| Formula | System | Method | Remark | Result |
|---|---|---|---|---|
| SiF2CH3* dissociation to CH3* and SiF2* on the silicon-terminated (021) surface of C49-phase TiSi2 (a < c < b setting) | - | r2SCAN+rVV10//rev-vdW-DF2 | not checked against measurements | energy of reaction with all species adsorbed separately -0.26 eV |
| amorphous Al2O3 with 7.2 OH per nm² | reaction [CH3S]* + MoO2Cl2 → Cl* + [CH3S]MoO2Cl at a full inhibitor layer of methanethiol (bound by MeSH + OH* → CH3S* + H2O; 4.5 per nm²), less one molecule per cell,, 1.11 nm² cell | rev-vdW-DF2//r2SCAN+rVV10 | not checked against measurements; one patch of a glass that a learned potential made; the slab has a lower form | E_TS relative to the separated reactants -0.30 eV; reaction barrier from the adsorbed state 0.90 eV; reaction energy to the adsorbed products, relative to the separated reactants -1.05 eV; ΔE_r for non-interacting reactants going to non-interacting products -0.31 eV |
| bare Pt(111) | etch step HF(g) → F (on 1 Pt) + H (on 1 Pt) (HF breaking its H-F bond), 1.07 nm² cell | r2SCAN+rVV10 | its electronic state is in doubt | fluorine-hydrogen distance in the transition-state geometry, for the bond that breaks 1.44 Å; lower bound on the imaginary frequency of the transition state 581 cm-1 |
| P21/c monoclinic phase of Hf0.5Zr0.5O2 with N dopants at 3.12% of anion sites and charge-neutralizing O vacancies at 1.56% of sites | polar-phase (001) in-plane lattice, ε_∥ = +2%, this phase in its lowest-energy epitaxial orientation, single quasirandom Hf16Zr16O61N2 supercell | r2SCAN+rVV10 | - | mean Z* of Hf 5.13 e; mean Z* of Zr 5.23 e; mean Z* of O -2.62 e; mean Z* of N -3.14 e |